Simulation summary

formula, theory, remark, result, experiment
"film of crystalline HfZr on HfO₂, with 2 interfacial O atoms per nm²", r²SCAN, a learned potential made the glass; this method failed its lab check, effective work function 3.510 eV, -
P2₁/m Bi₂In₄S₉(101) with a P3̄m1 HfTe₂(0001) overlayer, r²SCAN+rVV10, this method failed a lab check: work of separation, work of separation 0.26 J m-2, -
Ibam Na₃AgO₂(110)/Imma Zn₂SnO₄(001) [spinel (100)] heterostructure, r²SCAN+rVV10 with HSE06 band edges, -, valence band offset of Na₃AgO₂ with respect to Zn₂SnO₄ 0.94 eV; conduction band offset of Na₃AgO₂ with respect to Zn₂SnO₄ 0.42 eV, -
P3̄m1 La₂O₂Se(0001) with a Fm3̄m LaMg₃(111) overlayer, r²SCAN+rVV10, -, shortest distance across the interface 2.03 Å; interface dipole (ID) 1.50 eV, -
Pa-3 MgSe2(100) on Fm-3m CaTe(100), r²SCAN+rVV10 with HSE06 band edges, -, valence band offset of MgSe₂ with respect to CaTe -0.37 eV; conduction band offset of MgSe₂ with respect to CaTe 0.27 eV, -
Cu/GaN(0001̄), r²SCAN with HSE06 band edges, this method failed its lab check, barrier height ΦBn 2.39 eV; barrier height ΦBp 0.76 eV, "Cu on GaN: Schottky barrier for electrons = 1.15 eV (film, 5e+17 carriers per cm³, 298 K, n-type, I-V)"
Pm3̄m LuPd(110) with a P6/mmm LaGa₂(101̄1) overlayer, r²SCAN+rVV10, -, work of separation 1.93 J m-2; shortest distance across the interface 2.58 Å; Φ(LaGa₂) − Φ(LuPd) 0.14 eV, -
Mo3Ga on AlGaN2(10-10), r²SCAN, -, interfacial energy 2.30 J m-2, -